Calculated properties

Ti6Ge [Cmcm] was studied in r²SCAN, where its magnetic moment equals 0.02 μB/atom. α-BiB₃O₆ was studied in r2SCANh, where its magnetic moment equals 0.00 μB/atom. molybdenum iron aluminum silicide (MoFe₃Al₆Si₂) [#21] was studied in r²SCAN, where its magnetic moment equals 0.00 μB/atom. nickel indium carbide (NiIn₄C₂) [#147] was studied in r2SCAN+rVV10, where its magnetic moment equals 0.00 μB/atom. V3Cr5Ag2 [P4mm] was studied in r²SCAN (remark: the magnetic order is undecided), where its magnetic moment equals 0.00 μB/atom. rhodium palladium arsenide (RhPdAs) [#129] was studied in r²SCAN, where its magnetic moment equals 0.00 μB/atom. chromium ruthenium silicide (Cr₃Ru₁₃Si₁₆) [#146] was studied in r²SCAN, where its magnetic moment equals 0.19 μB/atom. Within r²SCAN, Ti4ON4 [Cmcm] is found to have a magnetic moment of 0.00 μB/atom. Within r²SCAN, thorium titanium tungsten nitride (Th₂TiWN₆) [#146] is found to have a magnetic moment of 0.00 μB/atom. Within r2SCAN+rVV10, FePS₃ [#12] is found to have a magnetic moment of 0.00 μB/atom. CoSnF4 [C2/c] was studied in r2SCAN+U+rVV10, where its magnetic moment equals 0.00 μB/atom. Within r²SCAN, barium manganese sulfide (BaMn₃S₄) [#166] is found to have a magnetic moment of 0.00 μB/atom. Within GGA-PBEsol, the Ba-In compound BaIn [#63] is found to have a magnetic moment of 0.00 μB/atom. Mn₂GeTaSe₆ [#11] was studied in r2SCAN+rVV10 (remark: the magnetic order is undecided), where its magnetic moment equals 0.40 μB/atom. Within r2SCAN+rVV10, rhodium oxide (RhO₂) [#164] (remark: the magnetic order is undecided) is found to have a magnetic moment of 0.00 μB/atom. Li2BaGe [Pmmn] was studied in r²SCAN, where its magnetic moment equals 0.00 μB/atom. the Ti-Mn-Rh compound TiMn₂Rh [#129] was studied in r²SCAN, where its magnetic moment equals 0.20 μB/atom. Cd4BeO5 [P1] was studied in r²SCAN, where its magnetic moment equals 0.00 μB/atom. Within r²SCAN, the Zr-Fe-Al compound ZrFe₄Al₈ [#139] is found to have a magnetic moment of 0.49 μB/atom. barium chromium ruthenium oxide (Ba₂CrRuO₆) [#186] was studied in r²SCAN, where its magnetic moment equals 0.00 μB/atom. molybdenum cobalt arsenide (Mo₂CoAs₃) [#167] was studied in r2SCAN+rVV10, where its magnetic moment equals 0.00 μB/atom. calcium yttrium hafnium selenide (CaY₂HfSe₆) [#12] was studied in r²SCAN, where its magnetic moment equals 0.00 μB/atom. MoGeSiP6 [P1] was studied in r2SCAN+rVV10, where its magnetic moment equals 0.00 μB/atom. Within r²SCAN, copper zinc gallium sulfide (CuZnGaS₃) [#21] is found to have a magnetic moment of 0.00 μB/atom.